DFT results

Task: estimate the PBEsol ΔSCF on HSE06 geometries result for a Si atom (bonded to 4 O at 1.58 to 1.67 Å; 2.8 Å from the defect's centre; 1.8 Å into the amorphous SiO2 from the interface) at an N vacancy with added 2 H (charge +3; 0.3 Å into the amorphous SiO2 from the interface) in a stack of (1-100) GaN capped with SiO<sub>2</sub> (remark: atoms' shifts narrowly missed their lab check; one small model of the interface; atoms move off their sites; the passivant doesn't stay bonded at the defect; a lower structure may be missing; the frozen core made Si's shifts 12% too large in test molecules).
Answer: Si 2p core-level shift (CLS) referenced to the same atom in the defect-free cell 1.57 eV, contribution of initial-state effects to the silicon 2p XPS shift compared with the same atom without the defect 1.42 eV and ΔE<sub>B</sub>^final(Si 2p), screening term only, vs. the same atom without the defect 0.15 eV

Task: estimate the PBEsol ΔSCF on HSE06 geometries result for a Si atom (bonded to 3 O at 1.64 to 1.65 Å and 1 Si at 2.63 Å; 1.3 Å from the defect's centre; 3.1 Å into the amorphous SiO2 from the interface) at an O vacancy (charge 0; 3.0 Å into the amorphous SiO2 from the interface) in a stack of SiO2 on Si0.5Ge0.5(001) strained to Si (remark: atoms' shifts narrowly missed their lab check; one small model of the interface; the alloy is an ordered stand-in; a final state kept from drawing electrons into an empty level; the frozen core made Si's shifts 12% too large in test molecules).
Answer: Si 2p core-level shift (CLS) referenced to the same atom in the defect-free cell -0.61 eV, contribution of initial-state effects to the silicon 2p XPS shift compared with the same atom without the defect -0.02 eV and ΔE<sub>B</sub>^final(Si 2p), screening term only, vs. the same atom without the defect -0.59 eV